Calculated properties

formula & space group & case & method & remark & electron effective mass m* [m₀] \\
\hline
rhombohedral ordered Ba0.5Sr0.5ZrO3 & R3m, #160 & - & PBEsol & doubtful: the result may have an error that comes from the set-up or the analysis & 0.59 \\
TlHBr2 & I4/mcm & +4.5% shear strain between [110] and [001] & HSEsol & - & 0.31 \\
C7H6N2 & P21 & - & rVV10 & - & 2.84 \\
rhombohedral Hg3CdBe3S7 & R3m, #160 & under uniaxial strain of +1% in the [0001] direction & r2SCAN & - & 0.15 \\
KLiSn4Br10 & I422 & on the lattice of KLiSn4I10 & optB88-vdW & doubtful & 0.57 \\
trigonal Mg6SSe4Te & P3m1, #156 & - & LDA & - & 0.19 \\
triclinic ordered WS1.5Te0.25Se0.25 & P1, #1 & - & r²SCAN+D3(BJ) & - & 0.57 \\
KAlS2 & C2 & - & SCAN & - & 0.39 \\
orthorhombic ordered In0.5Ga0.5S0.5Se0.5 & Pmn21, #31 & (001) plane strained biaxially by +2% & PBEsol & doubtful: it relaxed to a cell whose proportions differ from the given one's by over 8% & 0.24 \\
orthorhombic ZnSiSbAs & I212121, #24 & - & TASK & - & 0.14 \\
rhombohedral TaAuBr6 & R-3, #148 & at 8 GPa & r2SCAN & - & 0.95 \\
monoclinic Sn2H2Cl4 & P21/c, #14 & - & LDA & - & 1.58 \\